DFT results

LaSb3O9 (Cmcm) by DFT-r2SCAN => phonon free energy at 50 K 71 meV atom⁻¹, phonon free energy at 100 K 70 meV atom⁻¹, phonon free energy at 200 K 62 meV atom⁻¹, phonon free energy at 298 K 46 meV atom⁻¹, phonon free energy at 600 K -36 meV atom⁻¹, phonon free energy at 1000 K -200 meV atom⁻¹